First-principles data

[r2SCAN meta-GGA] ZrMo2N4 (space group Pbcn): density = 7.12 g/cm^3, decomposition energy (negative if stable) = -150 meV atom⁻¹, E_coh per atom = 6.28 eV atom⁻¹
[r2SCAN meta-GGA] Mg3B2N4 (space group No. 174): density = 2.52 g/cm^3, decomposition energy (negative if stable) = 183 meV atom⁻¹, E_coh per atom = 5.02 eV atom⁻¹
[HSE06 hybrid DFT] TiAlYSrO6 (space group No. 4): theoretical minimum direct band gap = 4.94 eV, theoretical E_gap with SO coupling = 4.89 eV
[r2SCAN meta-GGA] Mn7Se8 (space group No. 115): density = 4.49 g/cm^3, decomposition energy (negative if stable) = 113 meV atom⁻¹, E_coh per atom = 3.63 eV atom⁻¹, D(EF) = 0.43 per eV per atom
[HSE06 hybrid DFT] CoGa3O6 (space group P-6m2): theoretical minimum direct band gap = 2.52 eV
[r2SCAN meta-GGA] K3Ni3GeTa3O17 (space group No. 156): density = 6.62 g/cm^3, decomposition energy (negative if stable) = 57 meV atom⁻¹, E_coh per atom = 5.51 eV atom⁻¹
[r2SCAN meta-GGA] Cr2La2B3 (space group No. 166): volume per atom = 17 A^3/atom
[r2SCAN meta-GGA] UAgSmO5 (space group No. 2): E_f = -2.8 eV atom⁻¹
[DFT (PBEsol)] Ga3Ni5Sc8(211) (space group No. 221), treated as non-magnetic: surface energy per unit area = 1.5 J/m²
[r2SCAN+U] MnBa2F7 (space group No. 4): E_f = -3.7 eV atom⁻¹
[r2SCAN+rVV10] ZnLa2O4 (space group No. 19), treated as non-magnetic: density = 6.32 g/cm^3, E_coh per atom = 6.16 eV atom⁻¹
[a learned potential, on a structure that the potential relaxed and DFT didn't] AuSiP2 (space group No. 122): MLIP-relaxed volume (no DFT relaxation) = 19.17 A^3/atom, ΔEf with both energy and relaxation from an ML potential instead of DFT = -0.004 eV atom⁻¹, MLIP energy above competing phases (MLIP-relaxed structure, no DFT relaxation) = 130 meV atom⁻¹
[the RPA on formation and cohesion (on r2SCAN's orbitals)] FePTe (space group P21/c): random-phase-approximation (RPA) formation energy = -0.35 eV atom⁻¹, RPA atomization energy per atom = 3.61 eV atom⁻¹
[r2SCAN+rVV10] Mg2MoSe3 (space group P1): density = 5.21 g/cm^3, decomposition energy (negative if stable) = 28 meV atom⁻¹, E_coh per atom = 4.10 eV atom⁻¹
[r2SCAN meta-GGA] Rh2CoIn (space group Fm-3m), (110) surface: work function φ = 4.5 eV
[r2SCAN+rVV10] Zn3Fe3As4 (space group No. 229): magnetic moment per atom = 0.0 μ_B/atom
[HSE06 hybrid DFT] rhombohedral ferric fluoride (space group No. 167): theoretical band gap = 5.5 eV
[r2SCAN+rVV10] La2SbO5 (space group No. 2): magnetic moment per atom = 0.0 μ_B/atom
[r2SCAN meta-GGA] Mn4NdLaGeSi3 (space group No. 38) (remark: 4f moments left out): maximum atomic magnetic moment μ_max = 3.51 Bohr magnetons, saturation magnetisation μ_0M_s = 0.00 T, Fermi-level spin polarization magnitude = 0.00 %, energetic preference for ferromagnetism over the lowest-lying alternative ordering = -101 meV per magnetic atom
[r2SCAN meta-GGA] LiFe2Ga4 (space group I4/mmm): E_f = -0.1 eV atom⁻¹
[r2SCAN+rVV10] MoAl2GaTe6 (space group No. 5): E_f = -0.4 eV atom⁻¹
[r2SCAN meta-GGA] D03 trimanganese silicide: maximum atomic magnetic moment μ_max = 3.08 Bohr magnetons, saturation magnetisation μ_0M_s = 0.26 T, Fermi-level spin polarization magnitude = 100 %, energetic preference for ferromagnetism over the lowest-lying alternative ordering = -124 meV per magnetic atom; vs observed: ordered moment = 0.19 μB (DO3, for Mn, A,C site)
[r2SCAN+rVV10] MoV2Se6 (space group No. 162): density = 6.05 g/cm^3, decomposition energy (negative if stable) = 100 meV atom⁻¹, E_coh per atom = 4.29 eV atom⁻¹, D(EF) = 0.40 per eV per atom
[HSE06 hybrid DFT] LaYIrO5 (space group C2/m): E_f = -2.6 eV atom⁻¹
[r2SCAN+rVV10] Bi2CaTeSe3 (space group No. 160): theoretical band gap = 0.9 eV
[r2SCAN+rVV10] Th2SbON (space group No. 119): volume per atom = 21 A^3/atom
[r2SCAN meta-GGA] SnGe (space group C2/m), (11-1) surface: surface energy per unit area = 0.8 J/m²
[r2SCAN+rVV10] Nb2SeS2 (space group No. 20): magnetic moment per atom = 0.0 μ_B/atom
[r2SCAN meta-GGA] LiAlH4 (space group Pnma): density = 1.11 g/cm^3, decomposition energy (negative if stable) = 56 meV atom⁻¹, E_coh per atom = 2.59 eV atom⁻¹; vs observed: LiAlH4 (P21/c): density = 917 kg/m³, or 0.917 g/cm³ (298 K), cohesive energy = 1472.7 kJ/mol (298 K)
[r2SCAN meta-GGA] Ga3N2 (space group No. 156): E_f = -0.4 eV atom⁻¹
[r2SCAN meta-GGA] NiFeAs (space group No. 129), treated as non-magnetic: density = 8.53 g/cm^3, E_coh per atom = 3.97 eV atom⁻¹, D(EF) = 1.997 per eV per atom
[DFT (PBEsol)] LuCoC (space group P42/mmc), (001) surface: work function φ = 2.4 eV